Calculated properties

[MACE-MPA-0 (machine-learned potential)] monoclinic Pt₃NiCo₄ in Cm, no. 8: lowest optical phonon at the zone centre (negative if imaginary) = 66.47 cm⁻¹
[Stillinger-Weber (force field)] Cd5Hg2S6Se in R3m: lowest optical phonon at the zone centre (negative if imaginary) = 31.10 cm⁻¹
[HSE] tetragonal PbPt₅Ge in P4/mmm, no. 123: lowest optical phonon at the zone centre (negative if imaginary) = 60.62 cm⁻¹
[rVV10] triclinic C₁₆H₁₂O₂Se₉ in P-1, no. 2: lowest optical phonon at the zone centre (negative if imaginary) = 23.09 cm⁻¹
[SevenNet-l3i5 (machine-learned potential)] tetragonal Ag₄Ni₅ in I4/m, no. 87: lowest optical phonon at the zone centre (negative if imaginary) = -27.27 cm⁻¹
[PET-MAD-S 1.6 (machine-learned potential)] tetragonal Ru₂MoTi in P4/mmm, no. 123: lowest optical phonon at the zone centre (negative if imaginary) = 113.8 cm⁻¹
[PET-OMat-S (machine-learned potential)] Au4Ga3Sb in I4/mmm: lowest optical phonon at the zone centre (negative if imaginary) = -40.71 cm⁻¹
[PET-OMat-S (machine-learned potential)] orthorhombic Ga₂IrLa in Cmcm, no. 63: lowest optical phonon at the zone centre (negative if imaginary) = 50.18 cm⁻¹
[GGA-PBEsol] rhombohedral ScLiSeTe in R3m, no. 160: lowest optical phonon at the zone centre (negative if imaginary) = 42.91 cm⁻¹
[GGA-PBEsol] hexagonal LiInO₂ in P6₃/mmc, no. 194: lowest optical phonon at the zone centre (negative if imaginary) = -123.1 cm⁻¹, mean electronic relative permittivity = 3.733, long-wavelength refractive index (mean over directions) = 1.932
[GGA-PBEsol] La3In4Ge2 in C2/m: lowest optical phonon at the zone centre (negative if imaginary) = 41.07 cm⁻¹
[r2SCAN+D3(BJ)] monoclinic C₁₈H₁₂N₂O₂ in C2, no. 5: lowest optical phonon at the zone centre (negative if imaginary) = 52.54 cm⁻¹
[MACE-MPA-0 (machine-learned potential)] YWN3 in C2/m (remark: doubtful: it relaxed to a cell whose proportions differ from the given one's by over 8%): lowest optical phonon at the zone centre (negative if imaginary) = 53.80 cm⁻¹
[BEEF-vdW] cubic Cd₈IrCu₃ in Pm-3m, no. 221: lowest optical phonon at the zone centre (negative if imaginary) = 57.20 cm⁻¹
[SevenNet-l3i5 (machine-learned potential)] trigonal CaBSbO₅ in P3₁21, no. 152: lowest optical phonon at the zone centre (negative if imaginary) = -111.6 cm⁻¹
[GGA-PBEsol] LiBGeO4 in I-4, +1% biaxial strain in the (110) plane, other dimensions held: lowest optical phonon at the zone centre (negative if imaginary) = 226.4 cm⁻¹, mean electronic relative permittivity = 3.038, long-wavelength refractive index (mean over directions) = 1.743; vs lab value: unstrained LiBGeO4 (I-4): refractive index 1.6857 (at 589 nm, middle principal value)
[LDA] trigonal BiInTlH in P3m1, no. 156: lowest optical phonon at the zone centre (negative if imaginary) = 45.06 cm⁻¹
[EAM (force field)] orthorhombic FePtCo₄ in Pmm2, no. 25: lowest optical phonon at the zone centre (negative if imaginary) = 58.88 cm⁻¹
[PET-MAD-S 1.6 (machine-learned potential)] Zr₂GeC MAX phase: lowest optical phonon at the zone centre (negative if imaginary) = 85.35 cm⁻¹
[MACE-MPA-0 (machine-learned potential)] rhombohedral Pb₄ZnSe₅ in R-3m, no. 166: lowest optical phonon at the zone centre (negative if imaginary) = -34.70 cm⁻¹
[GGA-PBEsol] cubic MgS₂ in Pa-3, no. 205: lowest optical phonon at the zone centre (negative if imaginary) = 113.4 cm⁻¹, mean electronic relative permittivity = 5.882, long-wavelength refractive index (mean over directions) = 2.425, birefringence (extraordinary less ordinary index) = 0.000
[GGA-PBEsol] tetragonal Ga₂CuNiPt₄ in P4/mmm, no. 123: lowest optical phonon at the zone centre (negative if imaginary) = -46.19 cm⁻¹
[SevenNet-l3i5 (machine-learned potential)] Pb2SnHg2S5 in R3m: lowest optical phonon at the zone centre (negative if imaginary) = -81.87 cm⁻¹
[GGA-PBEsol] orthorhombic PdPt₂Fe₈Mn in Amm2, no. 38 (remark: not the ground state): lowest optical phonon at the zone centre (negative if imaginary) = -41.61 cm⁻¹